Computed values

reaction SiI* + H* → HI* + Si* on Si-terminated tetragonal MoSi2(112) precovered with 7.3 Si per nm², 1.24 nm² cell by RPBE//rev-vdW-DF2 (remark: the surface itself rearranges; the layer rearranges into a lower form than its reference; an adsorbed state may be short-lived; the search may have missed a lower arrangement of the layer; only an estimate, as no saddle converged) => transition-state energy relative to the separately adsorbed reactants 2.58 eV
step in which adsorbed NH2 and adsorbed O react to give adsorbed NH and adsorbed OH on Rh(111) by optB88-vdW//rev-vdW-DF2 (remark: the same calculation in rev-vdW-DF2 missed its lab check) => transition-state energy relative to the separately adsorbed reactants 1.25 eV
step in which adsorbed CH3CH(CH)NC(CH3)NCH(CH3)CH3 and adsorbed O react to give adsorbed CH3CH(CH)NC(CH3)NCH(CH2)CH3 and adsorbed OH on Co(0001) by RPBE//rev-vdW-DF2 => transition-state energy relative to the separately adsorbed reactants 1.53 eV
the reaction Al(C2H5)* + H* → Al* + C2H6* on Al/Co-terminated CoAl(110) by RPBE//rev-vdW-DF2 => transition-state energy relative to the separately adsorbed reactants 2.03 eV
the reaction cyclo[CCHCHCHCH]* + O* → cyclo[CCCHCHCH]* + OH* on Mo(110) by r²SCAN+rVV10//rev-vdW-DF2 (remark: the same calculation in rev-vdW-DF2 missed its lab check) => transition-state energy relative to the separately adsorbed reactants 1.21 eV
the reaction NH2* + O* → NH* + OH* on Si-terminated NbSi2(10-12) by r²SCAN+rVV10//rev-vdW-DF2 (remark: the same calculation in rev-vdW-DF2 missed its lab check; the surface itself rearranges; the barrier may be too low, as DFT didn't follow the whole path) => transition-state energy relative to the separately adsorbed reactants 1.34 eV
reaction Ir(CH2CHCHCH2)(Cp)* + O* → Ir(CH2CHCHCH2)* + cyclo[CH(O)CHCHCHCH]* on Ir(211) by RPBE//rev-vdW-DF2 (remark: the barrier may be far too high, as the path may not begin at the reactant's lowest pose; DFT didn't follow the whole path) => transition-state energy relative to the separately adsorbed reactants 3.92 eV
reaction Ni(dmap)2* + H* → Ni(dmap)* + Hdmap* on Ni(111), Hdmap: 1-dimethylamino-2-propanol, dmap: 1-dimethylamino-2-propoxide by r²SCAN+rVV10//rev-vdW-DF2 (remark: the same calculation in rev-vdW-DF2 missed its lab check; the saddle is only one stage's, and another may be higher; DFT didn't follow the whole path) => transition-state energy relative to the separately adsorbed reactants 1.14 eV
elementary step RhF6* + AlCl2* → RhF5* + AlCl2F* on Al/Rh-terminated RhAl(110) by r²SCAN+rVV10//rev-vdW-DF2 (remark: the same calculation in rev-vdW-DF2 missed its lab check; only an estimate, as no saddle converged; the top lies below the separated reactants or products) => transition-state energy relative to the separately adsorbed reactants -1.39 eV
the reaction H2* + Cl* → HCl* + H* on Si/Ti-terminated C54-TiSi2(131) (axes a < b < c) by r²SCAN+rVV10//rev-vdW-DF2 (remark: the same calculation in rev-vdW-DF2 missed its lab check; freeing the products takes more than this barrier; a reactant or product has no intact minimum) => transition-state energy relative to the separately adsorbed reactants 1.61 eV
SiF* + H* → HF* + Si* on an Si-terminated NiSi2(111) slab by rev-vdW-DF2 (remark: this method missed its lab check) => transition-state energy relative to the separately adsorbed reactants 1.75 eV
elementary step CoCl2* + SiI3* → CoCl* + SiClI3* on Co/Si-terminated CoSi(100) by optB88-vdW//rev-vdW-DF2 (remark: the same calculation in rev-vdW-DF2 missed its lab check; only an estimate, as no saddle converged; further bonds break past the saddle) => transition-state energy relative to the separately adsorbed reactants 0.61 eV
reaction H2* + F* → HF* + H* on Ru(0001) precovered with 5.9 I per nm², 1.02 nm² cell by r²SCAN+rVV10//rev-vdW-DF2 (remark: the same calculation in rev-vdW-DF2 missed its lab check on clean surfaces' barriers; the barrier may be too high, as the path starts above the reactants' lowest state) => transition-state energy relative to the separately adsorbed reactants 1.03 eV, reverse Ea relative to isolated adsorbed products 0.76 eV, transition-state destabilization relative to the clean surface, both energies referenced to the gas (positive = less stable) 0.54 eV
Langmuir–Hinshelwood reaction IrCl3* + SiI3* → IrCl2* + SiClI3* on the Si termination of IrSi(011) (axis convention b < a < c) by optB88-vdW//rev-vdW-DF2 (remark: the same calculation in rev-vdW-DF2 missed its lab check; a bond is so stretched that an adsorbate may be little more than its pieces; a lower path, on which other bonds change too, may exist; the barrier may be far too high, as the path may not begin at the reactant's lowest pose; further bonds break past the saddle) => transition-state energy relative to the separately adsorbed reactants 1.04 eV
step Ru(CH3)F4* + H* → RuF4* + CH4* on RuAl(100) with Al termination by r²SCAN+rVV10//rev-vdW-DF2 (remark: the same calculation in rev-vdW-DF2 missed its lab check; the saddle is only one stage's, and another may be higher; a much lower path may exist; DFT didn't follow the whole path) => transition-state energy relative to the separately adsorbed reactants 1.28 eV
reaction SiCl* + H* → HCl* + Si* on Si-terminated ZrSi2(021) (axes c < a < b) by RPBE//rev-vdW-DF2 => transition-state energy relative to the separately adsorbed reactants 1.87 eV
Al(C2H5)3Cl* + Cu* -> Al(C2H5)2Cl* + Cu(C2H5)* step on the Al-terminated θ-CuAl2(001) slab by rev-vdW-DF2 (remark: this method missed its lab check; the surface itself rearranges; the path may rise further; only an estimate, as no saddle converged) => transition-state energy relative to the separately adsorbed reactants 0.41 eV
reaction MoF6* + SiCl3* → MoF5* + SiCl3F* on the Si-terminated Mo3Si(110) surface by RPBE//rev-vdW-DF2 (remark: the saddle is only one stage's, and another may be higher; DFT didn't follow the whole path) => transition-state energy relative to the separately adsorbed reactants 1.74 eV
the reaction TaCl5* + SiH3* → TaCl4* + SiH3Cl* on Si-terminated TaSi2(10-12) by r²SCAN+rVV10//rev-vdW-DF2 (remark: the same calculation in rev-vdW-DF2 missed its lab check; the barrier may be far too high, as the path may not begin at the reactant's lowest pose; further bonds break past the saddle) => transition-state energy relative to the separately adsorbed reactants 1.08 eV
surface reaction WCl5(ads) + BH2(ads) → WCl4(ads) + BH2Cl(ads) on W(110) by rev-vdW-DF2 (remark: this method missed its lab check; only an estimate, as no saddle converged) => transition-state energy relative to the separately adsorbed reactants 0.13 eV
surface reaction H2O(ads) + Cl(ads) → HCl(ads) + OH(ads) on Ni/Si-terminated NiSi(111) by optB88-vdW//rev-vdW-DF2 (remark: the same calculation in rev-vdW-DF2 missed its lab check; the top lies below the separated reactants or products) => transition-state energy relative to the separately adsorbed reactants 0.40 eV